First-principles data

Calculations on cyclo[C(CHCH2)CHCHCHCHCH] adsorbed on Ru(0001) precovered with 2.0 CN per nm² (surface cell area 1.02 nm²) with rev-vdW-DF2 yield a shortest C–Ru bond length between adsorbate and surface of 2.14 Å and a longest intra-adsorbate C-C bond length of 1.46 Å.